r²SCAN gives a neutral O vacancy (next to 1 Ge and 2 Pd) in a sheet of Pd$_{2}$GeO$_{6}$ (27-atom cell) (remark: doubtful) an EA of 6.58 eV.
r²SCAN predicts that a neutral Mg-on-Zn antisite in Ca2Mg3Zn [P63/mmc] (36-atom cell) has a mean density of states in a window of roughly ±0.4 eV centred on E$_{F}$ of 0.547 states/eV per atom.
TASK gives a CsK$_{2}$Br$_{3}$(010) slab [No. 71] (6.9 Å film) an ionization energy of 6.09 eV.
HSE gives a CaLaCo$_{4}$As$_{4}$(101) slab [No. 123] (3.7 Å film) (remark: doubtful) a workfunction of 4.52 eV.
r²SCAN predicts that a thin (100)-oriented layer of SrMg$_{2}$Ir$_{2}$ (about 11 Å thick (on the ordered crystal's own axes), with Co for the outermost Ir) has a mean density of states in a window of roughly ±0.2 eV centred on E$_{F}$ of 0.520 states/eV per atom, a spin polarization near the Fermi level of -13.67 % and a highest spin moment of any atom of 1.831 Bohr magnetons.
HSEsol predicts that a substitutional Sb impurity at the Se site (site 4 of 8) in WTiMo₂Se₈ [Cm] (substitution level 1/16) has a mean density of states in a window of roughly ±0.4 eV centred on E$_{F}$ of 0.202 states/eV per atom.
BEEF-vdW gives a W dopant on a Mn site in Heusler Co$_{2}$MnGa [No. 225] (1 in 8) a mean density of states in a window of roughly ±0.4 eV centred on E$_{F}$ of 0.619 states/eV per atom, a spin polarization near the Fermi level of 48.90 %, a total spin moment per cell of 31.59 Bohr magnetons and a highest spin moment of any atom of 2.933 Bohr magnetons.
r²SCAN gives an Y$_{2}$Co$_{3}$Ge(10$\bar{1}$0) slab [No. 194] (4.5 Å film) a mean nearest-neighbor separation of 2.466 angstrom, an extent of the slab's atomic coordinates along the surface normal of 3.396 angstrom and a shortest nearest-neighbor distance of 2.206 angstrom.
r²SCAN predicts that NiSeO$_{3}$ [No. 62] (remark: not the ground state) has a V/N of 10.9 Å³/atom.
MGGAC predicts that a Ni$_{2}$Si(010) slab [No. 59] (3.8 Å film) has a mean density of states in a window of roughly ±0.2 eV centred on E$_{F}$ of 0.948 states/eV per atom.
HSE predicts that Sc$_{2}$ZrNiAu$_{2}$Al$_{3}$ [No. 38] has a mean density of states in a window of roughly ±0.2 eV centred on E$_{F}$ of 0.292 states/eV per atom.
HSE predicts that a Sr$_{2}$Zn$_{3}$(110) slab [No. 64] (5.0 Å film) has a workfunction of 2.39 eV.
GGA-PBEsol predicts that Sc$_{3}$Ir$_{2}$Ni [No. 123] has a minimum optical phonon frequency ω$_{min}$ at the Γ point (imaginary modes negative) of 79.83 cm-1.
HSE predicts that a (10-10) film of Co3AuSn2 (about 11 Å thick (on the ordered crystal's own axes), with In for the outermost Sn) has a computed band gap of 0.00 eV.
v2-sregTM predicts that Al$_{4}$Ti$_{3}$C$_{6}$ [No. 166] has a mean density of states in a window of roughly ±0.4 eV centred on E$_{F}$ of 0.167 states/eV per atom.
N12 gives Hf$_{3}$Pd$_{3}$BiSb$_{2}$ [No. 189] a V/N of 19.4 Å³/atom.